Simulation summary

1. AlH3(N(CH3)3) adsorbed on Ru(0001) precovered with 13.8 Al per nm², 1.02 nm² cell: optB88-vdW//rev-vdW-DF2 (remark: the same calculation in rev-vdW-DF2 missed its lab check on clean surfaces; an adsorbed state may be short-lived; it may split as it lands) weakening of adsorption relative to the clean surface (positive if weaker) 3.07 eV
2. PF3 on Rh(111) with 5.1 preadsorbed P atoms per nm², cell cross-section 1.57 nm^2: rev-vdW-DF2 (remark: this method missed its lab check on clean surfaces; the surface itself rearranges; the clean surface's cell may differ in width) weakening of adsorption relative to the clean surface (positive if weaker) 0.36 eV